DFT results

bilayer of a-HfO₂ on top of a-SiO₂, O atom (bonded to 4 Hf at 2.11 to 2.69 Å; 2.5 Å from the defect's centre; 2.7 Å into the amorphous HfO2 from the interface) at interstitial O (charge 0; 1.8 Å into the amorphous HfO2 from the interface) in a stack by HSE06 ΔSCF (remark: atoms' shifts narrowly missed their lab check; one small model of the interface; includes a wider rearrangement of the stack; atoms move off their sites) -> O 1s chemical shift relative to the same atom in the absence of the defect 0.26 eV
amorphous Al2O3 on amorphous InGaZnO4, O atom (bonded to 4 Al at 1.77 to 2.11 Å; 4.1 Å from the defect's centre; 4.5 Å into the amorphous Al2O3 from the interface) at an O vacancy (charge +2; 0.4 Å into the amorphous Al2O3 from the interface) in a stack by r²SCAN ΔSCF on HSE06 geometries (remark: atoms' shifts narrowly missed their lab check; one small model of the interface; includes a wider rearrangement of the stack; an unsure alignment; atoms move off their sites) -> O 1s XPS peak shift toward higher binding energy from the average position inside the amorphous Al₂O₃ before the defect is introduced 0.82 eV
amorphous InGaZnO₄, O atom (of a hydroxyl; neighbours In at 2.10 Å (which has 6 O), In at 2.14 Å (5 O); H at 0.995 Å; 1.0 Å from the defect) at interstitial H (charge +1; as a hydroxyl; nearest metals Zn at 2.6 Å, In at 2.6 Å, Ga at 2.6 Å, In at 2.7 Å and Zn at 2.8 Å) by HSE06 ΔSCF on r²SCAN geometries (remark: a learned potential made the glass; includes a lasting rearrangement of the glass; without the cell's charged background, about 0.2 eV higher per unit of positive charge) -> O 1s core-level shift (CLS) from the mean O binding energy in the pristine film 0.42 eV
amorphous phase of In-Ga-Zn-O with 2:3:1 cation stoichiometry, O atom (neighbours Ga at 1.80 Å (which has 4 O), Zn at 1.98 Å (4 O), In at 2.09 Å (5 O); 2.94 Å from the defect) at interstitial H (charge -1; as H on metal; nearest metals In at 2.0 Å, In at 2.0 Å, Ga at 2.6 Å, Zn at 3.2 Å and In at 3.3 Å) by r²SCAN ΔSCF (remark: not checked against measurements; a learned potential made the glass; usually not the lowest form at this charge; without the cell's charged background, about 0.2 eV higher per unit of positive charge) -> O 1s core-level shift (CLS) from the mean O binding energy in the pristine film -0.30 eV
bilayer of a-ZrO₂ on top of a-Al₂O₃, O atom (bonded to 3 Zr at 2.12 to 2.25 Å; 2.8 Å from the defect's centre; 4.2 Å into the amorphous ZrO2 from the interface) at an O vacancy (charge 0; 5.5 Å into the amorphous ZrO2 from the interface) in a stack by HSE06 ΔSCF (remark: atoms' shifts narrowly missed their lab check; one small model of the interface) -> O 1s chemical shift relative to the same atom in the absence of the defect -0.34 eV
amorphous phase of In-Ga-Zn-O with 1:1:4 cation stoichiometry, O atom (neighbours Ga at 1.82 Å (which has 4 O), Zn at 1.98 Å (4 O), Zn at 1.99 Å (4 O); 2.93 Å from the defect) at an O vacancy with one H 3.8 Å away (charge -1; as H on metal; the missing O was bonded to 1 In, 1 Ga and 2 Zn; the metals nearest to the vacant site are Zn at 1.6 Å, In at 1.6 Å, Zn at 2.1 Å, Zn at 2.4 Å and Ga at 2.9 Å) by LAK ΔSCF on r²SCAN geometries (remark: not checked against measurements; a learned potential made the glass; it may ionize in a larger cell; metals trap two of the electrons, and in HSE06 such forms are almost never as stable as charge +1; without the cell's charged background, about 0.2 eV higher per unit of positive charge) -> O 1s core-level shift (CLS) from the mean O binding energy in the pristine film 0.21 eV
amorphous phase of In-Ga-Zn-O with 1:2:1 cation stoichiometry, O atom (neighbours Ga at 1.83 Å (which has 4 O), Zn at 1.92 Å (4 O), Ga at 1.97 Å (4 O), Zn at 2.37 Å (5 O); 2.63 Å from the defect) at interstitial H (charge -1; as H on metal; nearest metals Ga at 1.6 Å, Ga at 2.7 Å, Ga at 2.9 Å, Zn at 3.2 Å and Zn at 3.4 Å) by LAK ΔSCF on r²SCAN geometries (remark: not checked against measurements; a learned potential made the glass; usually not the lowest form at this charge; without the cell's charged background, about 0.2 eV higher per unit of positive charge) -> O 1s core-level shift (CLS) from the mean O binding energy in the pristine film 0.22 eV
bilayer of a-HfO₂ on top of a-In₂O₃, O atom (bonded to 4 Hf at 2.05 to 2.64 Å; 3.0 Å from the defect's centre; 5.6 Å into the amorphous HfO2 from the other interface) at an O vacancy with added F (charge +1; 5.5 Å into the amorphous HfO2 from the interface) in a stack by PBEsol ΔSCF on HSE06 geometries (remark: atoms' shifts narrowly missed their lab check; one small model of the interface) -> O 1s chemical shift relative to the same atom in the absence of the defect 0.20 eV, initial-state contribution to the O 1s core-level shift relative to the same atom without the defect 0.21 eV, O 1s chemical shift due to final-state effects, relative to the same atom in the defect-free system -0.01 eV